Compound  Symmetry  Method  Result  observed
InScNa2O4  P2/m  r2SCAN shifted to the HSE06 gap  principal refractive index at 589 nm (axis nearly normal to the ab plane) 1.82; refractive index at 589 nm in a direction 3° from the a axis 1.92; refractive index for 589 nm light polarised parallel to the b-axis 1.92  -
RhLiCl4  P2/m  r2SCAN+rVV10 shifted to the HSE06 gap  n (λ = 589 nm, E at 44° to c) 2.16; refractive index at 589 nm in a direction 43° from the a axis 2.20; refractive index for 589 nm light polarised parallel to the b-axis 2.31  -
C10H14O4Pd  P21/c  r2SCAN+rVV10 shifted to the HSE06 gap  n (λ = 589 nm, E at 7° to c) 1.70; refractive index for 589 nm light polarised parallel to the b-axis 1.84; RI at 589 nm (almost normal to the bc plane) 1.96  -
LuRbP2S6  P-1  r2SCAN shifted to the HSE06 gap  refractive index at 589 nm in a direction 50° from the a axis 2.21; refractive index at 589 nm in a direction 43° from the a axis 2.29; n (λ = 589 nm, E at 40° to c) 2.45  -
CaAsO2Br  P2_1/m  r2SCAN shifted to the HSE06 gap  refractive index at 589 nm in a direction 30° from the a axis 1.90; n (λ = 589 nm, E at 16° to c) 1.98; refractive index for 589 nm light polarised parallel to the b-axis 2.05  -
CuInI3Br  P1  r2SCAN+rVV10 shifted to the HSE06 gap  n (λ = 589 nm, E at 41° to c) 2.24; real part of the refractive index at 589 nm with the electric field 45° off the b axis 2.32; n (λ = 589 nm, E at 49° to c) 2.35  -
tin(IV) sulfate  C2/m  r2SCAN+rVV10 shifted to the HSE06 gap  refractive index for 589 nm light polarised parallel to the b-axis 1.60; refractive index n for 589 nm light polarised normal to (001) 1.72; refractive index n_a at 589 nm 1.76  -
TiK2O2S  C2/c  r2SCAN shifted to the HSE06 gap  refractive index at 589 nm in a direction 8° from the a axis 1.89; principal refractive index at 589 nm (axis nearly normal to the ab plane) 2.00; refractive index for 589 nm light polarised parallel to the b-axis 2.13  -
Ni4Ti2ZrSb4  I-42m  r2SCAN shifted to the HSE06 gap  refractive index at 589 nm (E ⊥ c) 4.97; n_c(589 nm) 4.73  -
GaSrTlF6  P312  r2SCAN shifted to the HSE06 gap  refractive index at 589 nm (E ⊥ c) 1.54; n_c(589 nm) 1.52  -
SrCa2PuO6  R3  r2SCAN shifted to the HSE06 gap  refractive index at 589 nm (E ⊥ c) 2.03; n_c(589 nm) 2.02  -
Ag2ThF6  Immm  r2SCAN shifted to the HSE06 gap  refractive index n_a at 589 nm 1.61; refractive index for 589 nm light polarised parallel to the b-axis 1.62; n_c(589 nm) 1.63  -
AlBaSbS4  P2_1/m  r2SCAN+rVV10 shifted to the HSE06 gap  n (λ = 589 nm, E at 5° to c) 2.47; refractive index for 589 nm light polarised parallel to the b-axis 2.52; RI at 589 nm (almost normal to the bc plane) 2.53  -
YAtBr2  C2/m  r2SCAN+rVV10 shifted to the HSE06 gap  n (λ = 589 nm, E at 37° to c) 1.99; refractive index at 589 nm in a direction 51° from the a axis 2.10; refractive index for 589 nm light polarised parallel to the b-axis 2.11  -
CuLaBaS3  Pnma  r2SCAN shifted to the HSE06 gap  refractive index n_a at 589 nm 2.59; refractive index for 589 nm light polarised parallel to the b-axis 2.70; n_c(589 nm) 2.72  -
Ti3AtCl7  Cm  r2SCAN+U+rVV10 shifted to the HSE06 gap  refractive index for 589 nm light polarised parallel to the b-axis 1.45; n_c(589 nm) 2.07; n(589 nm) for E ⊥ bc 2.21  -
Tl2Ta2HP7O24  P2_1/m  r2SCAN shifted to the HSE06 gap  n (λ = 589 nm, E at 13° to c) 1.76; refractive index for 589 nm light polarised parallel to the b-axis 1.77; refractive index at 589 nm in a direction 18° from the a axis 1.78  -
ScLiTeS4  Imma  r2SCAN shifted to the HSE06 gap  refractive index n_a at 589 nm 3.78; refractive index for 589 nm light polarised parallel to the b-axis 4.29; n_c(589 nm) 4.03  -
CdMgO2  R3m  r2SCAN shifted to the HSE06 gap  refractive index at 589 nm (E ⊥ c) 2.10; n_c(589 nm) 2.06  -
hexagonal Ge2Sb2Te5  P-3m1  r2SCAN+rVV10 shifted to the HSE06 gap  refractive index at 589 nm (E ⊥ c) 5.03; n_c(589 nm) 5.11  Ge2Sb2Te5 (hexagonal, P-3m1): refractive index = 3.9 (film, at 650 nm)
BaCF  C2/m  r2SCAN shifted to the HSE06 gap  refractive index at 589 nm in a direction 34° from the a axis 1.67; refractive index for 589 nm light polarised parallel to the b-axis 1.67; n (λ = 589 nm, E at 29° to c) 1.82  -
Mo2ScBa3O9  Cm  r2SCAN+U shifted to the HSE06 gap  refractive index for 589 nm light polarised parallel to the b-axis 1.15; n (λ = 589 nm, E at 35° to c) 1.55; refractive index at 589 nm in a direction 35° from the a axis 1.91  -
Rb2NaCrOF5  Fmm2  r2SCAN+U shifted to the HSE06 gap  refractive index n_a at 589 nm 1.55; refractive index for 589 nm light polarised parallel to the b-axis 1.53; n_c(589 nm) 1.72  -
Bi2MnSnO6  R3  r2SCAN+U shifted to the HSE06 gap  refractive index at 589 nm (E ⊥ c) 2.37; n_c(589 nm) 2.31  -
C3H10HgI3N  P21/c  r2SCAN+rVV10 shifted to the HSE06 gap  n (λ = 589 nm, E at 22° to c) 1.92; refractive index at 589 nm in a direction 24° from the a axis 2.02; refractive index for 589 nm light polarised parallel to the b-axis 2.13  -
C14H40Si6  P-1  r2SCAN+rVV10 shifted to the HSE06 gap  refractive index at 589 nm in a direction 31° from the a axis 1.66; n (λ = 589 nm, E at 35° to c) 1.67; n (λ = 589 nm, E at 56° to c) 1.67  -
SrHgAl2Br8  R-3  r2SCAN+rVV10 shifted to the HSE06 gap  refractive index at 589 nm (E ⊥ c) 1.88; n_c(589 nm) 1.90  -
CsZnRuF6  Imma  r2SCAN shifted to the HSE06 gap  refractive index n_a at 589 nm 1.59; refractive index for 589 nm light polarised parallel to the b-axis 1.64; n_c(589 nm) 1.59  -
SrCo3P3O12  Imma  r2SCAN+U shifted to the HSE06 gap  refractive index n_a at 589 nm 2.80; refractive index for 589 nm light polarised parallel to the b-axis 2.05; n_c(589 nm) 2.17  -
rubidium silver bismuth chloride  I4/m  r2SCAN+rVV10 shifted to the HSE06 gap  refractive index at 589 nm (E ⊥ c) 2.01; n_c(589 nm) 2.03  -
C16H8F4N2  C2/c  r2SCAN+rVV10 shifted to the HSE06 gap  refractive index at 589 nm in a direction 28° from the a axis 1.59; refractive index for 589 nm light polarised parallel to the b-axis 1.93; n (λ = 589 nm, E at 36° to c) 2.15  -
C7H6N2O8  C2  r2SCAN+rVV10 shifted to the HSE06 gap  refractive index at 589 nm in a direction 53° from the a axis 1.67; n (λ = 589 nm, E at 14° to c) 2.05; refractive index for 589 nm light polarised parallel to the b-axis 2.10  -